formula; case; method; remark; result
non-crystalline InGaZnO4 with 6.9 surface OH groups per square nanometer; "reaction HfCl4 → HfCl3* + Cl* at a full inhibitor layer of (dimethylamino)trimethylsilane (bound by SiMe3(NMe2) + H* → SiC3H9* + C2H7N; 3.4 per nm²), 1.16 nm² cell"; optB88-vdW//r²SCAN+rVV10; "not checked against measurements; one patch of a glass that a learned potential made; the slab has a lower form"; reaction energy from the separated reactants to the adsorbed products 0.62 eV
gas-phase reaction SeH(tBu) → SeH + tBu; -; a collision-limit estimate on CCSD(T)//PBE0-D3(BJ); not checked against measurements; "upper bound on log10(k∞/s⁻¹) at 200 °C -9.9; upper bound on log10(k∞/s⁻¹) at 300 °C -5.0; upper bound on log10(k∞/s⁻¹) at 400 °C -1.6"
Si2H6 on Ni-terminated δ-Ni2Si(100), indexed with b < a < c; -; rev-vdW-DF2; -; "change in zero-point vibrational energy (ZPVE) upon adsorption -0.04 eV; Bader charge on the adsorbate (net) 0.00 e; change in work function due to adsorption of one adsorbate per 1.05 nm² -0.13 eV; maximum harmonic vibrational wavenumber of the adsorbate 2121 1/cm"
H–Si(100)(2×1) with one Si–H bond per dimer atom; "C atom (in C7H7O; bonded to 2 H, O and C) of reacted benzaldehyde (turned into C7H7O (with H from the slab, on Si)), coverage 0.85 per nm²"; PBEsol ΔSCF on r²SCAN+rVV10 geometries; "its lab check passed, but had no case like this; other products may be lower"; BE(C 1s) relative to E_vac of the surface prior to adsorption (single-line experimental calibration) 290.93 eV
restructured amorphous SiO2 surface bearing free OH groups following uptake of 0.7 HF per nm²; 1.45 nm² cell; r²SCAN+rVV10; "a rebuilt layer, which a real surface needn't reach; one patch of a glass that a learned potential made"; vacuum-level shift ΔE_vac from the unmodified surface, with the slab-interior potential as reference 0.44 eV
single Ru atom adsorbed at a close-packed step of Ir(100); -; DFT (PBEsol); "the same calculation in r2SCAN+rVV10 missed its lab check on barriers; functionals disagree on its spin"; "upper-terrace diffusion barrier (hopping) 1.107 eV; step-edge diffusion barrier (hopping along the step's foot) 1.117 eV; barrier for adatom descent by rolling over the step edge, from the upper-edge site 1.595 eV; excess energy of the hop-down transition state over the terrace-hop transition state 0.518 eV; activation energy for step descent via the exchange mechanism, starting at the upper edge 1.297 eV; Ehrlich-Schwoebel (ES) barrier, exchange mechanism, as descent saddle minus terrace saddle 0.221 eV"
CH3NC adsorbed on Sc/Si-terminated ScSi(010) (axes c < a < b); -; r²SCAN+rVV10//rev-vdW-DF2; the same calculation in rev-vdW-DF2 missed its lab check; formation energy relative to CH4(g), NH3(g) and H2(g) 2.53 eV
AlF3 in amorphous form; reaction Al* + 3 F* + SiBr4(g) → Al vacancy + AlF2Br(g) + SiFBr3(g) at a top Al atom (originally bonded to 5 F), 1.39 nm² cell; HSE06-D3(BJ)//r²SCAN+rVV10; "r2SCAN+rVV10 missed its lab check on which materials etch; one site of one small amorphous model"; overall energy of reaction per atom etched 3.66 eV
amorphous In-Ga-Zn oxide (In:Ga:Zn = 1:3:2); nearest metal to an H on metal at an O vacancy holding two H (charge +2); LAK ΔSCF on r²SCAN geometries; "not checked against measurements; a learned potential made the glass; some sites include a lasting rearrangement of the glass"; 1σ scatter in ΔE_B(Ga 2p) over 6 sites where the atom is Ga 0.48 eV
reaction of NbF5 with SiH4 to form Nb(SiH3)F4 and HF in the gas phase; -; r²SCAN-D4//ωB97X-D3(BJ); not checked against measurements; Δ_rH(298 K) 170.1 kJ/mol
bare W(110); "reaction [C2H6N]* + HfCl4 → Cl* + [C2H6N]HfCl3 at a full inhibitor layer of bis(dimethylamino)dimethylsilane (bound by SiMe2(NMe2)2 → SiC4H12N* + C2H6N*; 1.3 per nm²), 1.48 nm² cell"; optB88-vdW//r²SCAN+rVV10; not checked against measurements; "E_TS relative to the separated reactants 0.08 eV; surface reaction barrier starting from the adsorbed state 0.60 eV; reaction energy from the separated reactants to the adsorbed products -0.62 eV; overall reaction energy, separated reactants to separated products 0.20 eV"
gaseous AlMe(OEt); name: ethoxo(methyl)aluminium; binary-encounter-Bethe (BEB) theory on Hartree-Fock orbitals with an ωB97M-V threshold; not checked against measurements; "σ_ion (total, electron impact, 50 eV) 12.4 Å²; σ_ion (total, electron impact, 70 eV) 13.0 Å²; σ_ion (total, electron impact, 100 eV) 12.6 Å²; σ_ion (total, electron impact, 200 eV) 9.92 Å²; σ_ion (total, electron impact, 500 eV) 5.78 Å²; σ_ion (total, electron impact, 1000 eV) 3.50 Å²"
anatase TiO2; H_{i}–Va_{O} pair, in its lowest form at each charge; HSE06 hybrid DFT; "the pair may not be bound; not checked against measurements"; "defect relaxation volume in charge state +3 at E_F = E_VBM 11.9 Å3; relaxation volume in charge state +3 with the Fermi level at the conduction band minimum 11.2 Å3; ∂E^f/∂ε_biax, (001) plane, tensile ε > 0, q = +3, E_F = VBM -96 meV/%; strain derivative of the defect formation energy for uniaxial stress along [100] (tensile strain positive), charge state +3, E_F at the VBM, minimum over defect orientations -104 meV/%; max ∂E_form/∂ε for [100] uniaxial stress, tension positive, maximum taken over orientations, charge state q = +3, ε_F = VBM 28 meV/%"
gaseous Mo(CO)6; -; PBE0-D3(BJ); -; "interatomic distance between the central molybdenum atom and the carbon atom of the ligand 2.051 angstrom; partial charge on the central Mo from IAO population analysis 0.21 e; net atomic charge of the central molybdenum atom by Bader partitioning 1.33 e"
rocksalt-structured Al0.75Sc0.25N with substitutional Y at a cation fraction of 16.7%; stress-free, one quasi-random Al28Sc12Y8N48 cell; DFT (PBEsol); not checked against measurements; a lattice parameter 4.338 angstrom
HCl on the AlN(0001) surface with 3/4 ML NH2 and 1/4 ML NH3 on the top Al atoms; coverage 1.00 per nm², intact; r²SCAN+rVV10; "the slab has an unscreened polarization field; at best metastable, as a reacted form is lower in r2SCAN+rVV10"; "minimum non-bonding separation of adsorbate Cl from surface N 3.18 angstrom; largest change in Cl–H bond distance upon adsorption 0.005 angstrom"